- reduced-density amorphous InGaZnO4 (ρ = 5.53 g cm⁻³), O atom (bonded to 1 In, 1 Ga and 1 Zn; 2.76 Å from the defect) at interstitial H (charge -1; as H on metal; nearest metals Zn at 1.6 Å, Zn at 1.7 Å, In at 2.3 Å, Ga at 3.3 Å and Zn at 3.5 Å): r²SCAN (remark: such values missed their lab check; a learned potential made the glass; usually not the lowest form at this charge) quadrupole coupling C_Q of ¹⁷O 5.79 MHz, field-gradient asymmetry η 0.57